* RuSbTe4 in C2/m: r²SCAN+rVV10 density 6.97 g/cm3, energy relative to competing phases 232 meV atom⁻¹, cohesive energy E$_c$ 3.28 eV atom⁻¹, electronic density of states at the Fermi level N(E$_F$) 0.52 per eV per atom
* tetragonal TiNb$_2$O$_6$ in P4$_2$/mnm: r²SCAN+U magnetic moment 0.00 Bohr magnetons per atom
* tetragonal Mn$_3$Fe$_4$Pd in P4mm: DFT (r2SCAN) shear modulus 53 GPa, elastic modulus 137 GPa
* orthorhombic RuRe$_2$O$_6$ in Pbcn: DFT (r2SCAN) density 10.21 g/cm3, energy relative to competing phases 70 meV atom⁻¹, cohesive energy E$_c$ 5.77 eV atom⁻¹, electronic density of states at the Fermi level N(E$_F$) 0.10 per eV per atom
* monoclinic Li$_9$MnFe$_6$(PO$_4$)$_8$ in Pm: r²SCAN+U V/N 10.3 Å³ per atom
* orthorhombic Fe$_{11}$CoB$_{24}$ in Cmc2$_1$: DFT (r2SCAN) bulk modulus B 327 GPa
* monoclinic TlCaCd$_4$O(OH)$_6$F$_5$ in Pm: r²SCAN+rVV10 formation energy -1.75 eV atom⁻¹
* triclinic Zn$_4$PF$_5$ in P1: r²SCAN+rVV10 magnetic moment 0.00 Bohr magnetons per atom